First-principles data

Ag4LiZn3 in Im-3m was studied in PBE+D3(BJ), where its calculated electronic band gap equals 0.0 eV.
B1 potassium bromide was studied in HSE03, where its calculated electronic band gap equals 5.4 eV. When it is measured, the band gap is 7.4 eV.